Simulation summary

reaction ScCp2Cl(g) + 10 SiHCl3(g) → ScSi(s) + 6 SiCl4(g) + 3 SiCl2(g) + 5 C2H2(g) + 9/2 H2(g) + HCl(g)
functional: CCSD(T) with measured sublimation enthalpies and rev-vdW-DF2's formation energy of the solid
ΔrH(298 K): 16.79 eV

overall reaction Co(CH₂CHCH₂)(CO)₃ (g) + 3 HCOOH (g) → Co (s) + 9 CO (g) + 11/2 H₂ (g)
functional: ωB97M-V with measured sublimation enthalpies
remark: this method missed its lab check
ΔrH(298 K): 4.60 eV